[MACE-MPA-0 (machine-learned potential)] Pd₆GeSi₂ in P6̄2m, +3% (0001) biaxial strain, out-of-plane dimension fixed: strain energy per atom = 28.68 meV atom⁻¹, average in-plane stress (tensile positive) = 9.521 GPa
[r²SCAN] Pb3Se2Te in P-3m1, -1.5% biaxial strain in the (0001) plane: strain energy per atom = 3.276 meV atom⁻¹, average in-plane stress (tensile positive) = -1.117 GPa
[PBEsol] Ge₃Si₂ in R3m, +3% (100) biaxial strain (remark: doubtful): strain energy per atom = 20.62 meV atom⁻¹
[PBEsol] CdZnSnO₄ in Imma, +0.8% (010) biaxial strain: strain energy per atom = 0.959 meV atom⁻¹, average in-plane stress (tensile positive) = 1.711 GPa
[MACE-MPA-0 (machine-learned potential)] Ni₃Fe in C2/m, +1% (001) biaxial strain, out-of-plane dimension fixed: strain energy per atom = 2.968 meV atom⁻¹, average in-plane stress (tensile positive) = 4.141 GPa
[PET-OMat-S (machine-learned potential)] Mo2Pt4NiSi5 in Pm, +2% uniaxial strain along [001]: strain energy per atom = 3.244 meV atom⁻¹, applied uniaxial stress (σ > 0 for tension) = 3.357 GPa
[r²SCAN] Ti₃PtSi₄ in Pm, uniaxial [001] strain of -4.5%, laterally clamped (remark: doubtful): strain energy per atom = 17.66 meV atom⁻¹
[SevenNet-0 (machine-learned potential)] Mn₆FeNi₇ in P4/mmm, -4.5% (001) biaxial strain: strain energy per atom = 10.67 meV atom⁻¹, average in-plane stress (tensile positive) = -3.242 GPa
[LDA] cubic K2SiF6 in Fm-3m, +1% biaxial strain in the (001) plane: strain energy per atom = 0.557 meV atom⁻¹, average in-plane stress (tensile positive) = 0.642 GPa
[PET-MAD-S 1.6 (machine-learned potential)] Ba2TiSnO6 in P4mm, +1% biaxial strain in the (001) plane: strain energy per atom = 2.690 meV atom⁻¹, average in-plane stress (tensile positive) = 3.117 GPa
[PBEsol] zincblende AlP, -3% (110) biaxial strain: strain energy per atom = 20.19 meV atom⁻¹, average in-plane stress (tensile positive) = -5.268 GPa
[PET-OMAD-S (machine-learned potential)] PbSn₄S₅ in I4/mmm, -0.75% (001) biaxial strain: strain energy per atom = 1.394 meV atom⁻¹, average in-plane stress (tensile positive) = -1.263 GPa
[Tersoff (force field)] Ge in Ia-3, -1% biaxial strain in the (111) plane: strain energy per atom = 1.778 meV atom⁻¹, average in-plane stress (tensile positive) = -1.367 GPa
[SevenNet-l3i5 (machine-learned potential)] GaAl₂PAs₂ in P3m1, uniaxially strained by -0.5% along [0001]: strain energy per atom = 0.198 meV atom⁻¹, applied uniaxial stress (σ > 0 for tension) = -0.559 GPa
[PET-MAD-S 1.6 (machine-learned potential)] W in Im-3m, +1.5% biaxial strain in the (110) plane: strain energy per atom = 9.146 meV atom⁻¹, average in-plane stress (tensile positive) = 6.080 GPa
[PBE] GaAlSb₂ in C2/m, +1% (001) biaxial strain (remark: doubtful): strain energy per atom = 1.662 meV atom⁻¹